## LiAuTe in F-43m
LDA results
Voigt-Reuss-Hill Poisson ratio ν_VRH: 0.360
longitudinal acoustic velocity (polycrystalline average): 3.339 km/s
transverse sound velocity vt of the polycrystalline aggregate: 1.562 km/s
elastic-constant Debye temperature TD: 189.2 K

## NbIrSn in F-43m
LDA results
Voigt-Reuss-Hill Poisson ratio ν_VRH: 0.328
longitudinal acoustic velocity (polycrystalline average): 5.079 km/s
transverse sound velocity vt of the polycrystalline aggregate: 2.570 km/s
elastic-constant Debye temperature TD: 321.1 K